Simulation summary

At the LC-ωPBE-D3(BJ)/SMD//B3LYP-D4 level, In–As bond oxidation in In(OH)2(H2O)-AsH2 (InAs cluster model) by aqueous H2O2 (3 additional explicit water molecules, 1 M etchant, stepwise oxidation) (remark: this method missed its lab check; the change with temperature is unreliable; B3LYP-D4 and ωB97M-V disagree, so the saddle may be misplaced; the metal has fewer neighbors than in many solids, so may react far more easily than its film; the metal may hold too few waters; ωB97M-V's barriers on metals are below measured ones) shows a log10(k_Eyring/s⁻¹) per bond at 80 °C with 1 mol/L etchant of -8.4.
At the ωB97M-V/C-PCM//B3LYP-D4 level, OH⁻-induced Si–Si cleavage of Si(SiH3)2(OH)-SiH3 in water (cluster model for Si) (1 further explicit water, etchant at 1 mol/L, associative path) (remark: this method missed its lab check; the change with temperature is unreliable; with so few waters the separated reactants lie too high, so the etchant seems too reactive) shows a log10(k_Eyring/s⁻¹) per bond at 80 °C with 1 mol/L etchant of 4.4.
According to PBE0-D3(BJ)/SMD//B3LYP-D4, the splitting of the Nb–N bond of NbO(OH)2-NHNbO(OH)2 (a molecular model of the oxidised surface of niobium nitride) on reaction with H3PO4 in water (3 additional explicit waters, etchant concentration 1 mol/L, via initial coordination of the entering group to the metal) (remark: this method missed its lab check; the change with temperature is unreliable; another path, with a much lower barrier, may be taken instead; the metal has fewer neighbors than in many solids, so may react far more easily than its film; the metal may hold too few waters; ωB97M-V's barriers on metals are below measured ones; forms with a further bridge, which can be much lower, were left out) has a log10(k_Eyring/s⁻¹) per bond at 80 °C with 1 mol/L etchant of 8.4 and a log10(k_Eyring/s⁻¹) per bond at 160 °C with 1 mol/L etchant of 9.2.
At the ωB97M-V/C-PCM//B3LYP-D4 level, Si-O bond breaking by H2O2(aq), without O-O scission, in SiO2 modeled as a Si(OH)3-OSi(OH)3 cluster (with 3 extra explicit water molecules and 1 M etchant, via an associative route) (remark: this method missed its lab check; the change with temperature is unreliable) shows a log10(k_Eyring/s⁻¹) per bond at 80 °C with 1 mol/L etchant of -0.4.
According to r2SCAN-D4/SMD//B3LYP-D4, the aqueous cleavage of the Sn-O bond of Sn(OH)3-OSi(OH)3 (a cluster model of a silicate of Sn) by F⁻ (3 further explicit waters, etchant at 1 mol/L, a path on which the metal first binds the new group) (remark: this method missed its lab check; the change with temperature is unreliable; the metal has fewer neighbors than in many solids, so may react far more easily than its film; the metal may hold too few waters; ωB97M-V's barriers on metals are below measured ones; forms with a further bridge, which can be much lower, were left out) has a log10(k_Eyring/s⁻¹) per bond at 80 °C with 1 mol/L etchant of 7.9.
According to LC-ωPBE-D3(BJ)/SMD//B3LYP-D4, In–P bond cleavage in InCl2(H2O)-PH2 (a cluster model of InP) by H3PO4 in aqueous solution (3 additional explicit waters, etchant concentration 1 mol/L, via initial coordination of the entering group to the metal) (remark: this method missed its lab check; the change with temperature is unreliable; the metal has fewer neighbors than in many solids, so may react far more easily than its film; the metal may hold too few waters; ωB97M-V's barriers on metals are below measured ones) has a log10(k_Eyring/s⁻¹) per bond at 80 °C with 1 mol/L etchant of 5.8 and a log10(k_Eyring/s⁻¹) per bond at 160 °C with 1 mol/L etchant of 5.1.
At the PBE0-D3(BJ)/SMD//B3LYP-D4 level, the aqueous cleavage of the Si-O bond of Si(OH)2-O in the ring Si(OH)2O(SiH2O) (a cluster model of strained SiO2) by acid hydrolysis with H3O⁺ (3 further explicit waters, etchant at 1 mol/L, associative path) (remark: this method missed its lab check; the change with temperature is unreliable; probably too high, as the hydronium must stay beside the bond) shows a log10(k_Eyring/s⁻¹) per bond at 80 °C with 1 mol/L etchant of 4.2 and a log10(k_Eyring/s⁻¹) per bond at 160 °C with 1 mol/L etchant of 3.9.
According to r2SCAN-D4/SMD//B3LYP-D4, the reaction in water of the NH2O⁻ anion with the silicon nitride model compound Si(NHSiH3)2(OH)-NHSiH3 to break the Si–N bond (with 3 extra explicit water molecules and 1 M etchant, via an associative route) (remark: this method missed its lab check; the change with temperature is unreliable; ωB97M-V's Si-N barriers are far below those from measured etch rates) has a log10(k_Eyring/s⁻¹) per bond at 80 °C with 1 mol/L etchant of 5.4.